Simulation summary

According to LAK on r²SCAN geometries, a Ga atom (bonded to 5 O; 3.36 Å from the defect) at interstitial H (charge -1; as H on metal; nearest metals Ga at 1.5 Å, Zn at 2.5 Å, In at 2.6 Å, Zn at 2.9 Å and In at 3.3 Å) in amorphous InGaZnO4 (cooled at 270 K/ps) (remark: such values missed their lab check; a learned potential made the glass; usually not the lowest form at this charge) has a ⁷¹Ga quadrupolar coupling constant C_Q of 11.6 MHz.
According to r2SCAN, a Ga atom (neighbours O at 1.84, 1.84, 1.86 and 1.87 Å; nearest metal Ga at 2.91 Å; 2.25 Å from the defect) at an O vacancy (charge +2; the missing O was bonded to 1 In and 2 Ga; nearest metals Ga at 2.2 Å, In at 2.3 Å, Ga at 2.4 Å, Ga at 3.4 Å and Zn at 3.5 Å) in a-InGaZnO (In:Ga:Zn = 2:3:1) (remark: such values missed their lab check; a learned potential made the glass) has a ⁷¹Ga quadrupolar coupling constant C_Q of 24.8 MHz and an EFG tensor asymmetry of 0.41.